| Formula | Space group | System | Functional | Remark | Result |
|---|---|---|---|---|---|
| alpha-CsSnI3 | - | uniaxial strain ∥ [001]: +1.6% | PBEsol | doubtful: the gap is so narrow that the bands may be crossed or inverted | calculated smallest direct gap 0.103 eV |
| AlGa3P3N | No. 160 | - | PBEsol | - | average volume per atom 17.5 Å³/atom |
| EuFeCo4 | No. 71 | - | PBE+U | - | net magnetization 0.30 μ_B/atom |
| GeSi3 | No. 160 | - | PW91 | - | average volume per atom 21.2 Å³/atom |